First-principles data

| compound | space group | case | theory | remark | result |
|---|---|---|---|---|---|
| rutile SnO2 | P42/mnm | Os on Sn's site, charge +2 | r2SCAN | such values missed their lab check, which had only other elements | initial-state Sn 3d BE shift vs. the perfect crystal (avg. of 2 atoms, 3.2 Å from defect center) 0.68 eV; initial-state Sn 3d BE shift vs. the perfect crystal (avg. of 3 atoms, 3.7 Å from defect center) 0.60 eV; Sn 3d binding energy shift relative to defect-free bulk in the initial-state approximation (single atom 3.8 Å from the defect centre) 0.82 eV |
| alpha-tin(II) oxide | P4/nmm | F<sub>O</sub>, charge state +1 | r2SCAN | such values missed their lab check, which had only other elements | initial-state Sn 3d BE shift vs. the perfect crystal (avg. of 4 atoms, 2.4 Å from defect center) 0.39 eV; initial-state Sn 3d BE shift vs. the perfect crystal (avg. of 2 atoms, 4.2 Å from defect center) 0.11 eV; Sn 3d binding energy shift relative to defect-free bulk in the initial-state approximation (single atom 4.3 Å from the defect centre) 0.11 eV |